Computed values

When the gas-phase dissociative ionization e⁻ + Sn(tBu)(NMe2) → Sn(tBu)⁺ + NMe2 + 2 e⁻ is calculated with B2GP-PLYP-D3(BJ)//ωB97X-D3(BJ) (remark: not checked against measurements), the thermochemical threshold at 0 K is 9.20 eV.
When the reaction ReO2(OH)(g) + e⁻ → ReO2⁺(g) + OH(g) + 2e⁻ is calculated with ωB97M-V//ωB97X-D3(BJ) (remark: not checked against measurements; a ground state's spin is unsure), the thermochemical threshold at 0 K is 14.59 eV.
When the gas-phase electron-impact dissociative ionization Rh(O)H2 + e⁻ → H⁺ + Rh(O)H + 2e⁻ is calculated with PBE0-D3(BJ)//ωB97X-D3(BJ) (remark: not checked against measurements), the thermochemical threshold at 0 K is 16.03 eV.
When MoCl3⁻ formation by electron attachment to gas-phase MoCl3I with loss of a neutral iodine atom is calculated with ωB97M-V//ωB97X-D3(BJ) (remark: not checked against measurements), the thermochemical threshold at 0 K is -0.61 eV.
We ran r2SCAN-D4//ωB97X-D3(BJ) on the gas-phase dissociative electron attachment e⁻ + MoCl4(PMe3) → MoCl3(PMe3) + Cl⁻ (remark: not checked against measurements; a ground state's spin is unsure) and found that its thermochemical threshold at 0 K is -0.05 eV.
We ran B2GP-PLYP-D3(BJ)//ωB97X-D3(BJ) on the gas-phase electron-impact dissociative ionization HfCl2(OH)2 + e⁻ → Cl⁺ + HfCl(OH)2 + 2e⁻ (remark: not checked against measurements) and found that its thermochemical threshold at 0 K is 18.22 eV.
When the gas-phase dissociative ionization e⁻ + EtCHO → CH3CHCHO + H⁺ + 2 e⁻ (parent molecule: propanal) is calculated with B2GP-PLYP-D3(BJ)//ωB97X-D3(BJ) (remark: this method's mean absolute error is over its lab check's limit), the thermochemical threshold at 0 K is 17.34 eV.
When the gas-phase dissociative electron attachment e⁻ + CF3CH2I → CH2ICF2 + F⁻ (parent molecule: 1,1,1-trifluoro-2-iodoethane) is calculated with ωB97M-V//ωB97X-D3(BJ) (remark: not checked against measurements), the thermochemical threshold at 0 K is 1.89 eV.
When e + IrOBr3 → Br + IrOBr2+ + 2e (dissociative ionization, gas phase) is calculated with CCSD(T)//ωB97X-D3(BJ) (remark: not checked against measurements; some of this molecule's thresholds have a large triples correction), the thermochemical threshold at 0 K is 10.97 eV.
We ran r2SCAN-D4//ωB97X-D3(BJ) on the gas-phase dissociative ionization e⁻ + RuH2(PF3)2 → RuH2(PF3) + PF3⁺ + 2 e⁻ (remark: not checked against measurements) and found that its thermochemical threshold at 0 K is 12.79 eV.
We ran PBE0-D3(BJ)//ωB97X-D3(BJ) on the gas-phase dissociative ionization e⁻ + GeMe3(vinyl) → GeMe3 + C2H3⁺ + 2 e⁻ (remark: not checked against measurements) and found that its thermochemical threshold at 0 K is 12.36 eV.
We ran PBE0-D3(BJ)//ωB97X-D3(BJ) on e + MoCl3 → Cl + MoCl2+ + 2e (dissociative ionization, gas phase) (remark: not checked against measurements) and found that its thermochemical threshold at 0 K is 12.59 eV.